WLuBa2O6 (R-3m) | r2SCAN+U | ΔH_f: -3.17 eV atom⁻¹
tricopper silicide (Cu3Si) (Fm-3m) | r²SCAN | ΔH_f: -0.01 eV atom⁻¹ [experiment: Cu3Si (phase not stated): formation enthalpy -13.6 kJ/mol, or -0.0352 eV/atom]
CoFe3Mn2 (P4/nmm) | r²SCAN | ΔH_f: -0.06 eV atom⁻¹
Zr2CoP (P21/m) | r²SCAN | ΔH_f: -0.95 eV atom⁻¹